formula  space group  case  method  result
RbOsF6  R-3, No. 148  in the KOsF6 lattice  GW (G0W0 from HSE06)  theoretical VBM–CBM gap 6.38 eV
Li3RhO4  Cmmm, No. 65  -  hybrid DFT (HSE06)  largest local magnetic moment (spin contribution) 0.986 μB
Hf3RuZn2  P4/mmm, No. 123  -  DFT (r2SCAN)  electronic density of states near the Fermi level (within about 0.2 eV) 0.289 states/eV per atom; Drude plasma energy ħω_p averaged over directions 2.180 eV; Drude ħω_p (ab-plane component) 1.995 eV; free-carrier plasma energy in the c direction 2.510 eV; mean ρ0 × λ over crystal directions 44.01 10⁻¹⁶ Ω m²; product of resistivity and electron mean free path in the ab plane 54.40 10⁻¹⁶ Ω m²
TiNb  Fd-3m, No. 227  -  DFT (r2SCAN)  electronic density of states near the Fermi level (within about 0.2 eV) 1.893 states/eV per atom; ⟨vF⟩ 3.332 10⁵ m/s
SnHfO3  R3m, No. 160  -  DFT (r2SCAN)  lowest optical phonon frequency at Γ (imaginary shown as negative) 133.2 cm⁻¹; average lattice thermal conductivity at 300 K 6.500 W/(m·K); in-plane (⊥ c) lattice thermal conductivity at 300 K 7.167 W/(m·K); lattice contribution to the c-axis thermal conductivity at 300 K 5.165 W/(m·K); direction-averaged lattice contribution to the thermal conductivity at 300 K with every element isotopically pure 6.563 W/(m·K)
CrB-type YSi  -  -  PET-OMAD-S (machine-learned potential)  V/N 21.0 Å³ per atom
Sr2CdO3  P-3m1, No. 164  -  DD-RSH-CAM  theoretical lowest direct band-gap energy E_dir 4.795 eV
CaAuAg  Imm2, No. 44  -  HSE03  V/N 23.3 Å³ per atom